Calculated properties

Compound  Symmetry  Case  Theory  Remark  Result
Mg3In  P63/mmc  structure optimized with r2SCAN  PBEsol + Boltzmann transport with a constant mean free path  the same calculation in r2SCAN missed its lab check; the mean Hall coefficient's sign depends on the scattering that is assumed  apparent carrier density from the size of the mean Hall coefficient at 295 K 3.27 ×10²² cm⁻³; Hall mobility at 295 K per nm of mean free path 1.89 cm²/(V s)
decomposition of adsorbed SiHN(C(CH3)(NCH3))(CH3) to adsorbed Me-amd and SiH on Ni-terminated δ-phase Ni2Si(100) (lattice parameters b < a < c)  -  Me-amd: N,N'-dimethylacetamidinate  rev-vdW-DF2  this method missed its lab check  activation barrier from the adsorbed reactant 0.72 eV
Al vacancy on Al-terminated D019 Al3Y(10-11)  -  bulk-terminated, minimum-surface-energy termination  DFT-PBEsol  not checked against measurements; this ideal face wouldn't be stable in equilibrium  effective formation energy (against the bulk, stoichiometric crystal at 300 °C) 0.23 eV
C2H6(ads) → C2H5(ads) + H(ads) on the Rh(211) surface  -  -  harmonic transition-state theory on RPBE//rev-vdW-DF2  -  log10 of the backward rate constant in s⁻¹ (300 °C, per site at unit coverages) 6.2; log10 of the reaction probability per collision from the gas (300 °C) -9.1
Sb-for-Si substitution at the Σ5 (210)[001] STGB of fluorite NiSi2  -  1 solute atom per 1.30 nm²  DFT-PBEsol  not checked against measurements; the cut leaves faces that lie above the crystal's plain ones  Rice-Wang change in the work of separation per solute atom (negative if embrittling) (solute left where the cleavage finds it) -0.93 eV
Cu2O(100) with 5.6×10¹⁴ cm⁻² bridging OH (copper native oxide model)  -  reaction C6H11O* + H2O → C6H12O + OH* at a full inhibitor layer of 3-hexyne (bound by hexyne + H* → C6H11*; 2.8 per nm²), simulation cell cross-section 1.43 nm²  r²SCAN+rVV10  the reference surface relaxed to a lower form  H-O distance at the transition state (a bond that the reaction forms) 1.53 Å; O-Cu distance at the transition state (a bond that the reaction forms) 2.04 Å; O-H distance at the transition state (a bond that the reaction breaks) 1.02 Å; C-Cu distance at the transition state (a bond that the reaction breaks, shorter of two) 1.98 Å; C-Cu distance at the transition state (a bond that the reaction breaks, longer of two) 2.24 Å; O-Cu distance at the transition state (a bond that the reaction breaks) 2.44 Å
gas-phase reaction Hf(CH3)2Cp2 + SiF(OH)(OSiH3)2 → Hf(OSiF(OSiH3)2)(CH3)2Cp + CpH  -  second reactant: a molecular model of a silanol beside a fluoride; surface modeled: silica  transition-state theory with Eckart tunneling on PBE0-D3(BJ)//ωB97X-D3(BJ)  not checked against measurements; part of the path wasn't followed, so the barrier may be higher  log10 of the rate constant in cm³ molecule⁻¹ s⁻¹ (100 °C, high-pressure limit) -24.0; log10 of the rate constant in cm³ molecule⁻¹ s⁻¹ (200 °C, high-pressure limit) -22.7; log10 of the rate constant in cm³ molecule⁻¹ s⁻¹ (300 °C, high-pressure limit) -21.7; log10 of the rate constant in cm³ molecule⁻¹ s⁻¹ (400 °C, high-pressure limit) -21.0
gaseous [GaMe2(SMe)]2  -  -  PBE0-D3(BJ)  -  dipole moment 2.61 D; HOMO energy -7.02 eV; calculated HOMO-LUMO gap 6.48 eV; zero-point energy 587.2 kJ/mol; standard entropy at 298 K 603 J/(mol K); harmonic wavenumber of the strongest infrared band 767 cm-1
(101) face of alpha-cristobalite SiO2 carrying 4.9 hydroxyls per square nanometre as single silanols  -  Br atom (in Br2HHfS; bonded to Hf; one of 2 alike) of the adsorbed product of the step O-HfBr3* + H2S → O-HfBr2(SH)* + HBr (earlier: HfBr4 binds at O-H and loses Br as HBr), surface coverage 0.61 nm⁻²  PBEsol ΔSCF on r²SCAN+rVV10 geometries  its lab check passed, but had no case like this; the product may have lower forms  core-level Br 3d5/2 binding energy (from the vacuum level of the adsorbate-free surface, calibrated to one measured line) 74.87 eV
Mo(N(CH3)2)4 adsorbed on Mo(110) precovered with 3.4 C2H5 per nm²  -  cell cross-section 1.75 nm^2  rev-vdW-DF2  this method missed its lab check on clean surfaces; an adsorbed state may be short-lived  change in adsorption energy from the clean surface (positive if weaker) 1.66 eV
isolated W adatom on Ru(0001)  -  -  RPBE  the same calculation in r2SCAN+rVV10 missed its lab check on barriers  hopping diffusion barrier in the easiest direction 0.610 eV
F on O's site in amorphous Ga-Zn oxide (Ga:Zn = 2:1)  -  at an O site originally bonded to Ga at 1.85 Å, Ga at 1.90 Å, Ga at 1.90 Å  DD-PBE0  a learned potential made the glass; not checked against measurements; one site in one model  reaction energy of filling the O vacancy (negative if favourable) (from ½F2, charge 0 when empty and +1 when filled, Fermi level at the conduction band minimum) -2.82 eV; reaction energy of filling the O vacancy (negative if favourable) (from ½F2, charge +2 when empty and +1 when filled, Fermi level at the conduction band minimum) -5.39 eV
a-In-Zn-O (cation ratio In:Zn = 1:1)  -  In atom (bonded to 5 O; 3.33 Å from the defect) at interstitial H (charge +1; as a hydroxyl; nearest metals Zn at 2.5 Å, Zn at 2.5 Å, In at 2.8 Å, In at 2.9 Å and In at 3.1 Å)  DFT-r2SCAN  such values missed their lab check, which had only other elements; a learned potential made the glass  quadrupole coupling C_Q of ¹¹⁵In 173 MHz; field-gradient asymmetry η 0.41
InGaZnO4 in the amorphous phase  -  In atom (bonded to 6 O; 3.95 Å from the defect) at an O vacancy holding one H (charge -1; as H on metal; the missing O was bonded to 1 In, 2 Ga and 1 Zn; nearest metals Ga at 2.0 Å, Zn at 2.0 Å, Ga at 2.2 Å, In at 2.4 Å and Zn at 3.3 Å)  DFT-r2SCAN  such values missed their lab check, which had only other elements; a learned potential made the glass; it may ionize in a larger cell; metals trap two of the electrons, and in HSE06 such forms are almost never as stable as charge +1  quadrupole coupling C_Q of ¹¹⁵In -172 MHz; field-gradient asymmetry η 0.39
zinc blende GaN with Dy on 16.7% of the cation sites  -  stress-free, one quasi-random Ga40Dy8N48 cell  DFT-r2SCAN  not checked against measurements  lattice constant a 4.624 Å
RuO4 on hydroxylated monoclinic ZrO2(-111) with 4.5 bridging OH per nm²  -  non-dissociative adsorption, θ = 0.75 nm⁻²  RPA@PBEsol//r²SCAN+rVV10  not checked against measurements; a bond of the surface opens  adsorption energy (negative if bound) -1.20 eV
Cl interstitial in amorphous In-Ga-Zn-O (In:Ga:Zn = 1:3:2)  -  at a site where it rests at charge -1 as a chloride ion, with Cl bonded to Zn at 2.37 Å, Ga at 2.60 Å, In at 2.89 Å, Fermi level at the conduction band minimum, against ½Cl2  DD-PBE0  a learned potential made the glass; not checked against measurements; one site in one model  formation energy (charge -1) -1.91 eV
monoclinic (P21/c) HfO2 with Y on 6.25% of the cation sites and compensating vacancies on 1.56% of the O sites  -  clamped to the polar phase's (111) plane at +1% biaxial strain, in its own lowest orientation, one quasi-random Hf30Y2O63 cell  DFT-r2SCAN  not checked against measurements  shortest edge of the pseudocubic cell 4.949 Å; middle edge of the pseudocubic cell 5.106 Å; longest edge of the pseudocubic cell 5.301 Å
O vacancy with 2 added F atoms near the amorphous Al2O3/amorphous InGaZnO4 interface  -  z = 0.6 Å into amorphous Al2O3, with z = 0 at interface 1  HISS  one site in one model; a lower structure may be missing; includes a wider rearrangement of the stack; not checked against measurements  passivation reaction energy (negative if exothermic) exchanging atoms with F2 molecules (Fermi level at mid-gap of amorphous InGaZnO4) -4.66 eV; passivation reaction energy (negative if exothermic) from 2 HF, releasing H2 (Fermi level at mid-gap of amorphous InGaZnO4) 1.42 eV
an isolated pair of neutral V and Ge atoms  -  lowest electronic state found, spin-unrestricted  scalar-relativistic r²SCAN  -  expectation value of S² (0.25 Å apart) 0.75; expectation value of S² (0.3 Å apart) 0.76; expectation value of S² (0.35 Å apart) 0.76; expectation value of S² (0.4 Å apart) 0.75; expectation value of S² (0.45 Å apart) 0.75; expectation value of S² (0.5 Å apart) 0.76
the aqueous cleavage of the Si-O bond of Si(CH3)2(OSi(CH3)3)-OSi(CH3)3 by OH⁻  -  3 further explicit waters, etchant at 1 mol/L, associative path  r²SCAN-D4/SMD//B3LYP-D4  this method missed its lab check; the change with temperature is unreliable  log10 of the Eyring rate per bond in s⁻¹ (80 °C, 1 mol/L of etchant) -2.3
HfZrO4  P-1  interstitial Zn, an ordered alloy  DD-RSH-CAM  -  distance from the Zn atom to its nearest neighbour, O (charge +2) 1.90 Å; distance from the Zn atom to its nearest neighbour, O (charge 0) 1.90 Å
clean Pt(111)  -  one impact of a neutral 6.8 eV Xe atom, polar angle of incidence 30°, impact parameters of 1.75 Å and 1.50 Å with respect to two first-layer Pt atoms, surface temperature 0 K, depth counted downward from the top host atom  r²SCAN molecular dynamics  one trajectory, not a mean  distance from the projectile to its nearest atom (at 1.3 fs) 4.46 Å; distance from the projectile to its nearest atom (at 24 fs) 3.81 Å; distance from the projectile to its nearest atom (at 44.4 fs) 3.24 Å; distance from the projectile to its nearest atom (at 64.9 fs) 2.71 Å; distance from the projectile to its nearest atom (at 86.4 fs) 2.29 Å; distance from the projectile to its nearest atom (at 96.3 fs) 2.23 Å
isolated Sb adatom on the clean (001) surface of tetragonal β-Mo2N-type W2N  -  no reaction with the surface  r²SCAN+rVV10  this method missed its lab check; the slab's magnetism may be an artefact; the surface is metastable, as it has a lower form  binding energy against the free atom (positive if bound) 5.12 eV